First-principles data

compound & space group & functional & result \\
\hline
silver bismuth gold sulfide AgBi2AuS4 & C2/c & r2SCAN+rVV10 & crystal density 7.61 g cm⁻³; energy relative to competing phases 26 meV atom⁻¹; atomisation energy per atom 3.34 eV atom⁻¹ \\
Ca5B2N13 & R-3m & DFT-PBE & crystal density 2.14 g cm⁻³; energy relative to competing phases 91 meV atom⁻¹; atomisation energy per atom 5.12 eV atom⁻¹; density of states at the Fermi energy 0.17 per eV per atom \\
BaPdSe2 & I-42d & DFT-PBE & crystal density 6.33 g cm⁻³; energy relative to competing phases 132 meV atom⁻¹; atomisation energy per atom 3.79 eV atom⁻¹; density of states at the Fermi energy 0.12 per eV per atom \\
Re4Ir5Zn intermetallic & P-6m2 & DFT-PBE & crystal density 20.21 g cm⁻³; energy relative to competing phases -7 meV atom⁻¹; atomisation energy per atom 7.11 eV atom⁻¹; density of states at the Fermi energy 0.77 per eV per atom \\
ordered CsI0.8Br0.2 & I4/m & r2SCAN+rVV10 & crystal density 3.81 g cm⁻³; atomisation energy per atom 2.93 eV atom⁻¹ \\
Ti2TcAl intermetallic & Fm-3m & DFT-r2SCAN & crystal density 5.97 g cm⁻³; energy relative to competing phases 58 meV atom⁻¹; atomisation energy per atom 5.32 eV atom⁻¹; density of states at the Fermi energy 0.35 per eV per atom \\
hafnium vanadium fluoride HfVF6 & R-3 & r2SCAN+U & crystal density 4.42 g cm⁻³; energy relative to competing phases -1 meV atom⁻¹ \\
Zn2GeS4 & I-4 & DFT-r2SCAN & crystal density 3.81 g cm⁻³; energy relative to competing phases 19 meV atom⁻¹; atomisation energy per atom 3.38 eV atom⁻¹ \\
Fe7NiN2 & Fm-3m & DFT-r2SCAN & crystal density 7.36 g cm⁻³; energy relative to competing phases 27 meV atom⁻¹; atomisation energy per atom 4.75 eV atom⁻¹; density of states at the Fermi energy 0.38 per eV per atom \\
niobium chromium hydride NbCrH7 & C2/c & DFT-r2SCAN & crystal density 3.03 g cm⁻³; energy relative to competing phases 85 meV atom⁻¹; atomisation energy per atom 2.93 eV atom⁻¹ \\
yttrium oxide hydroxide & Pmn21 & r2SCAN+rVV10 & crystal density 4.42 g cm⁻³; energy relative to competing phases 46 meV atom⁻¹; atomisation energy per atom 5.96 eV atom⁻¹ \\
Ni2Fe4Y3Ge3Si3 & Imm2 & DFT-r2SCAN & crystal density 6.35 g cm⁻³; atomisation energy per atom 4.99 eV atom⁻¹; density of states at the Fermi energy 0.512 per eV per atom \\
lithium strontium palladium hydride LiSr2PdH5 & Pmmm & DFT-HSE06 & crystal density 4.33 g cm⁻³ \\
NaCu3Mg4O12 & Im-3 & DFT-r2SCAN & crystal density 3.94 g cm⁻³; energy relative to competing phases 248 meV atom⁻¹; atomisation energy per atom 4.02 eV atom⁻¹ \\
rubidium thallium bromide RbTl2Br3 & P-3m1 & r2SCAN+rVV10 & crystal density 6.41 g cm⁻³; energy relative to competing phases 1 meV atom⁻¹; atomisation energy per atom 2.96 eV atom⁻¹ \\
MnNiSiO5 & C2/c & r2SCAN+U & crystal density 4.38 g cm⁻³ \\